At the DFT-LDA level, the (100) face of YTiGe [P4/nmm] (10.0 Å slab) shows a density of states N(E) averaged over approximately EF ± 0.2 eV of 1.276 states/eV per atom.

According to DFT (PBE), In2GaPAs2 [Imm2] (remark: doubtful) has a Debye temperature from elastic constants of 275.5 K.

According to DFT (PBE), the (11-20) surface of HgZnO2 [P3m1] (5.1 Å film) has a computed minimum vertical band gap of 1.568 eV.

At the DFT (PBEsol) level, the (11-20) surface of FeCo2 [P-6m2] (4.9 Å film) shows a magnetization M of 2.1 Bohr magnetons per atom.